Calculated properties

[PBEsol+D3(BJ)] Na2LiF3 in P-3m1, +1% biaxial strain in the (0001) plane: lowest zone-center optical phonon frequency (negative if imaginary) = 153.6 cm^-1
[GGA-PBE] Pb2SSe in No. 166, at 0.5 GPa: lowest zone-center optical phonon frequency (negative if imaginary) = 56.40 cm^-1
[MACE-MPA-0 (machine-learned potential)] MnCo3Pt2Pd2 in No. 47: lowest zone-center optical phonon frequency (negative if imaginary) = 87.15 cm^-1
[GGA-PBEsol] defect chalcopyrite CdGa2Te4: lowest zone-center optical phonon frequency (negative if imaginary) = 49.45 cm^-1